| formula | space group | system | measured | functional | remark | result |
|---|---|---|---|---|---|---|
| monoclinic ordered In0.5Ga0.25Al0.25Sb0.75As0.25 | Cm, #8 | - | - | DFT-PBE | - | enthalpy of formation -0.2 eV atom⁻¹ |
| monoclinic TiSnS4 | C2/m, #12 | Ti-site Ga, 16.7% Ga | - | PBE+D3(BJ) | doubtful | DOS near E_F (about ±0.4 eV) 0.228 states/eV per atom |
| (11-20) rhombohedral LiAlS2 surface | R3m, #160 | 3.8 Å film | - | HSE06@PBE | - | calculated band-gap energy 4.6 eV |
| MgO | - | neutral O vacancy defect, 54-atom cell | - | DFT-r2SCAN | - | average outward breathing displacement of the defect's nearest neighbours 0.012 Å; maximum host-atom displacement Δr_max 0.012 Å |
| Tl2O | - | neutral O vacancy defect in a sheet, 36-atom cell | - | DFT-r2SCAN | - | vertical height h between the lowest and highest atoms 3.082 Å; average outward breathing displacement of the defect's nearest neighbours -0.015 Å; maximum host-atom displacement Δr_max 0.051 Å |
| tetragonal RuNiAl2 | P4/mmm, #123 | - | - | DFT-r2SCAN | - | DOS near E_F (about ±0.2 eV) 0.327 states/eV per atom; average Fermi velocity 5.551 10⁵ m/s |
| orthorhombic TiFeB2 | Pmn21, #31 | - | - | SevenNet-l3i5 (machine-learned potential) | not the ground state | atomic volume 9 Å³ per atom |
| MoNi4 | I4/m | (001) surface, 7.0 Å film | - | DFT-PBEsol | - | surface energy σ 3.0 J/m² |
| WTaS2Se2 | P3m1 | - | - | PBE+D3(BJ) | - | DOS near E_F (about ±0.4 eV) 0.352 states/eV per atom |
| (110) Cu surface | - | 3.8 Å film | work function = 4.5 eV (single crystal, (110) face, angle-resolved photoemission) | AM05 | - | work function 4.4 eV |
| (001) tetragonal HfZr2N3 surface | I4/mmm, #139 | 6.9 Å film | - | DFT-PBEsol | - | DOS near E_F (about ±0.2 eV) 0.318 states/eV per atom |
| (110) tetragonal NbNO surface | I41md, #109 | 7.0 Å film | - | DFT-PBE | - | surface energy σ 1.3 J/m² |
| orthorhombic HfWTi2O8 | Cmm2, #35 | neutral Ti vacancy defect (site 1 of 2), 24-atom cell | - | DFT-PBEsol | - | DOS near E_F (about ±0.4 eV) 0.000 states/eV per atom |
| CuAl3 | Pm-3m | (111) surface, 11.4 Å film | - | DFT-PBE | doubtful | DOS near E_F (about ±0.2 eV) 0.388 states/eV per atom |
| (001) orthorhombic Co3B surface | Pnma, #62 | 4.3 Å film | - | DFT-PBEsol | - | total magnetic moment per atom 1.0 μB per atom |
| hexagonal Be2YN2Br | P-6m2, #187 | neutral N vacancy defect, 24-atom cell | - | TPSS | doubtful | DOS near E_F (about ±0.4 eV) 0.266 states/eV per atom |
| cubic CaCl2 | Fm-3m, #225 | neutral O interstitial defect, 24-atom cell, Cl-rich | - | LAK | doubtful: it includes the strain energy of another functional's geometry | formation energy E_f 0.9 eV |
| Sn5SiGe6 | P31m | - | - | DFT-r2SCAN | - | compression modulus 58 GPa |
| tetragonal RuRhAl2 | P4/mmm, #123 | - | - | RPBE | - | enthalpy of formation -0.9 eV atom⁻¹ |
| (001) orthorhombic CoPt surface | Pmma, #51 | 18.2 Å film | - | DFT-PBEsol | - | total magnetic moment per atom 1.2 μB per atom |
| TlBiTe2 | R-3m | (11-20) surface, 4.5 Å film | - | DFT-PBE | - | electron affinity (EA) 3.6 eV |
| rhombohedral GaInO3 | R3c, #161 | In-site Pb, 25% Pb | undoped GaInO3 (β-Ga2O3 type, C2/m): band gap = 3.3 eV (approximate) | r²SCAN+D3(BJ) | doubtful | calculated max. energy gap near E_F 0.787 eV |
| thiospinel LiTi2S4 | - | - | - | DFT-PBEsol | - | atomic volume 18 Å³ per atom |
| cubic TeS3 | Im-3m, #229 | Te-site I, 1 in 8 | - | DFT (LDA) | - | substitution energy 0.2 eV |